DFT results

crystal	symmetry	system	theory	remark	result
ordered Hf0.5Zr0.5O2	Pc, monoclinic	C–Ti defect pair (C_{O}–Ti_{Hf}), +2 charge state, polar o-phase, Hf and Zr ordered on alternate (001) planes, O site with O–Hf = 2.04–2.13 Å (×2) and O–Zr = 2.17 Å (×1)	r2SCAN meta-GGA	such values missed their lab check, which had only other elements	initial-state ΔBE(Hf 4f) vs. defect-free crystal (single atom at r = 2.8 Å from defect center) 0.03 eV; initial-state ΔBE(Zr 3d) vs. defect-free crystal (single atom at r = 3.0 Å from defect center) 0.43 eV; initial-state ΔBE(Zr 3d) vs. defect-free crystal (single atom at r = 3.2 Å from defect center) 0.44 eV; initial-state ΔBE(Zr 3d) vs. defect-free crystal (single atom at r = 3.7 Å from defect center) 0.47 eV
monoclinic hafnia	P2_1/c, monoclinic	Ba–S defect pair (Ba_{Hf}–S_{O}), net charge 0, at the O lattice position having 3 Hf atoms 2.04 to 2.14 Å away	r2SCAN meta-GGA	such values missed their lab check, which had only other elements	initial-state ΔBE(Hf 4f) vs. defect-free crystal (single atom at r = 2.7 Å from defect center) 0.31 eV; initial-state ΔBE(Hf 4f) vs. defect-free crystal (single atom at r = 2.9 Å from defect center) 0.31 eV; initial-state ΔBE(Hf 4f) vs. defect-free crystal (single atom at r = 3.2 Å from defect center) -0.12 eV
hafnon (hafnium orthosilicate)	-	N–Ti defect pair (N_{O}–Ti_{Hf}), charge state +1	r2SCAN meta-GGA	such values missed their lab check, which had only other elements	initial-state ΔBE(Hf 4f) vs. defect-free crystal (single atom at r = 2.8 Å from defect center) 0.28 eV